crystal  case  method  average Born effective charge of In [e]  average Born effective charge of Hf [e]  average Born effective charge of Nb [e]  average Born effective charge of O [e]
monoclinic HfO2, space group P21/c, with In on 12.5% and Nb on 12.5% of cation sites  zero external stress, random alloy modelled by one Hf24In4Nb4O64 SQS  r2SCAN+rVV10  3.63  5.20  6.16  -2.56